First-principles data

LAK on r²SCAN geometries gives an O atom (bonded to 2 In, 1 Ga and 1 Zn; 2.52 Å from the defect) at interstitial H (charge -1; as H on metal; nearest metals Zn at 1.6 Å, In at 1.8 Å, Ga at 2.5 Å, Zn at 3.0 Å and In at 3.2 Å) in a-InGaZnO₄ cooled at a rate of 270 × 10¹² K/s (remark: such values missed their lab check; a learned potential made the glass; usually not the lowest form at this charge) a C_Q (e²qQ/h) of ¹⁷O of -2.11 MHz.